Formula, Space group, Case, Theory, Workfunction [eV]
Ta5VMo4, P4/mmm, "(110) surface, 9.0 Å film", r2SCAN+SOC, 4.72